Computed values

## reaction Hf(CH3)(NH2)Cp2* → Hf(NH2)Cp2* + CH3* on Hf/N-terminated HfN(100)
harmonic transition-state theory on RPBE//rev-vdW-DF2 results
log10 of the rate constant of the forward reaction in s⁻¹ at 200 °C: 7.1
log10 of the rate constant of the forward reaction in s⁻¹ at 300 °C: 8.2
log10 of the rate constant of the forward reaction in s⁻¹ at 400 °C: 8.9
log10 of the backward rate constant in site⁻¹ s⁻¹ at 300 °C and unit coverages: 2.5